Calculated properties

rhombohedral ZnCd2MgTe4 in R3m, rhombohedral; GAM; lowest q = 0 optical phonon frequency ν_opt (minus sign if imaginary): 24.10 1/cm
monoclinic BiSb3Te4S2 in Pm, monoclinic; LDA; energy of mixing ΔE_mix (reference states: Bi2Te2S and Sb2Te2S, both in space group R-3m): 2.093 meV atom⁻¹
trigonal lithium indium ditelluride in P-3m1, trigonal; MACE-MPA-0 (machine-learned potential); GH: 11.77 GPa; Young's modulus (Voigt–Reuss–Hill average): 31.37 GPa; elastic stiffness constant C11: 53.55 GPa; elastic stiffness constant C12: 29.98 GPa; elastic stiffness constant C13: 18.82 GPa; elastic stiffness constant C33: 43.46 GPa
hexagonal PdBaO3 in P63mc, hexagonal; r²SCAN; volume per atom: 15.1 Å³/atom
rhombohedral magnesium germanium nitride in R-3m, rhombohedral; r²SCAN; bulk elastic modulus: 212 GPa
InGa3PAs3 in Amm2; LDA (remark: doubtful: it includes the strain energy of another functional's geometry); formation energy: -0.28 eV atom⁻¹
L10 RhV; RPA@PBEsol (remark: doubtful: it includes the strain energy of another functional's geometry); formation energy: -0.40 eV atom⁻¹
trigonal Sn3Se4Te2 in P3m1, trigonal, at p = 3 GPa; r2SCAN+D3(BJ)-ATM+SOC; volume per atom: 26.2 Å³/atom
tetragonal Sn3Ta4Sc4Ge in I4mm, tetragonal; HSE12s+SOC; near-Fermi-level density of states (DOS, window half-width ≈ 0.4 eV): 0.627 states/eV per atom
orthorhombic Ga2Co3Ge in Cmmm, orthorhombic; vdW-DF2; formation energy: 0.05 eV atom⁻¹
hexagonal AgTi3N2 in P63/mmc, hexagonal; MACE-MPA-0 (machine-learned potential); formation energy: -1.23 eV atom⁻¹
monoclinic Te4As3PSe2 in Cm, monoclinic; HSE06+D3(BJ); computed bandgap: 0.73 eV
monoclinic PbLi2GeTeS2Se in Cm, monoclinic; rVV10 (remark: doubtful: it includes the strain energy of another functional's geometry); formation energy: -0.75 eV atom⁻¹
orthorhombic NiW in Pmma, orthorhombic; MS-PBEl; formation energy: 0.05 eV atom⁻¹
cubic ZnMo6Si in Pm-3, cubic; rev-vdW-DF2; volume per atom: 14.8 Å³/atom
cubic Fe5Hf in F-43m, cubic, at p = 2.5 GPa; HSE06; volume per atom: 13.6 Å³/atom
trigonal AlGa2NAs2 in P3m1, trigonal, constrained to the In2AlNAs2 lattice; PBEsol; lowest q = 0 optical phonon frequency ν_opt (minus sign if imaginary): 51.81 1/cm
monoclinic LaCN2Cl in P21/m, monoclinic; r2SCAN50; computed minimum vertical band gap: 7.947 eV
orthorhombic GeSi2 in Imma, orthorhombic, at p = 6 GPa; PBEsol; volume per atom: 19.6 Å³/atom
Al2SbAs in P-4m2, 4 + 4 superlattice; HSE06; computed bandgap: 1.47 eV
orthorhombic argentous oxide in Cmcm, orthorhombic; r²SCAN; maximum zone-centre phonon frequency ω_max of the modelled cell: 491.6 1/cm
cubic ZnCuRhAu in F-43m, cubic; r²SCAN; volume per atom: 13.8 Å³/atom
tetragonal ZnAuRuZr in I-4m2, tetragonal; PBEsol; orientationally averaged ρλ figure of merit: 13.44 10⁻¹⁶ Ω m²; ρ0λ within the basal plane: 33.08 10⁻¹⁶ Ω m²; c-axis resistivity–mean free path product: 6.142 10⁻¹⁶ Ω m²; Poisson's ratio νH in the Hill approximation: 0.359; vL (polycrystal): 4.634 km s⁻¹; polycrystalline shear wave velocity: 2.171 km s⁻¹
Mg2BeZnS4 in R3m; r²SCAN; lowest q = 0 optical phonon frequency ν_opt (minus sign if imaginary): 31.81 1/cm; κl,avg (300 K): 8.668 W/m-K; lattice thermal conductivity perpendicular to the c axis at 300 K: 10.48 W/m-K; average κL at 300 K (isotopically pure): 8.947 W/m-K
orthorhombic iron orthoniobate in Pnc2, orthorhombic, constrained to the ScNbO4 lattice; Hartree-Fock; net magnetization: 0.83 μB per atom
tetragonal CrK2H5 in P4/mmm, tetragonal; PBEsol; net magnetization: 0.00 μB per atom
orthorhombic CuPt2W in Pmmm, orthorhombic; HSE06; computed bandgap: 0.00 eV
Zr2VB4 in Immm, +1.2% biaxial strain in the (001) plane; PBEsol; near-Fermi-level density of states (DOS, window half-width ≈ 0.2 eV): 0.448 states/eV per atom; strain energy: 3.888 meV atom⁻¹; average in-plane stress (tensile positive): 4.799 GPa
Ca2Mg2Si3Ge3 in Pm; PET-OMAD-S (machine-learned potential); volume per atom: 22.8 Å³/atom
TiPTe in Immm, on the lattice of TiPSe; HSE06; lowest q = 0 optical phonon frequency ν_opt (minus sign if imaginary): 145.2 1/cm
rhombohedral aluminium monotelluride in R-3m, rhombohedral, +1.5% equibiaxial strain in (0001), other strain components zero; r2SCAN+D3(BJ); strain energy: 4.010 meV atom⁻¹; average in-plane stress (tensile positive): 1.330 GPa
tetragonal Sr2Ba2P2O in I4/mmm, tetragonal; MACE-MPA-0 (machine-learned potential); volume per atom: 28.7 Å³/atom